1. trigonal ordered In$_{0.5}$Ga$_{0.25}$Al$_{0.25}$O in P$\bar{3}$m1, No. 164: MACE-MPA-0 (machine-learned potential) volume 13.0 Å³/atom
2. orthorhombic BaCuO$_2$ (barium cuprate) in Pmma, No. 51: r²SCAN density 6.092 g/cm³, mean distance to the nearest neighbour 2.126 Å, lattice constant a 5.869 Å, lattice constant b 3.698 Å, lattice constant c 5.849 Å, shortest distance from Cu to another atom 1.917 Å
3. tetragonal Pt$_2$Ag$_2$AlAs in P4mm, No. 99, (100) biaxial strain, ε = +1%: GGA-PBEsol volume 16.9 Å³/atom
4. trigonal ordered Mg$_{0.25}$Cd$_{0.25}$Zn$_{0.5}$O in P3m1, No. 156, (0001) biaxial strain, ε = +0.75%: GGA-PBE energy relative to the unstrained cell 0.685 meV/atom, mean in-plane stress, positive in tension 1.229 GPa
5. orthorhombic TaV$_2$CN$_2$ in Amm2, No. 38, (001) biaxial strain, ε = -0.8%: PET-OMAD-S (machine-learned potential) volume 9.2 Å³/atom
6. orthorhombic PbZrO$_3$ (PZO) in Amm2, No. 38, (001) biaxial strain, ε = +2.4%: GGA-PBE calculated smallest direct gap 2.876 eV
7. monoclinic ordered Cd$_{0.8}$Hg$_{0.2}$Te in Cm, No. 8: Stillinger-Weber (force field) volume 33.9 Å³/atom
8. orthorhombic Cu$_3$CoNi$_2$P$_3$ in Amm2, No. 38, (010) biaxial strain, ε = -1.5%: MS2 (remark: doubtful: it includes the strain energy of another functional's geometry) energy relative to the unstrained cell -1.810 meV/atom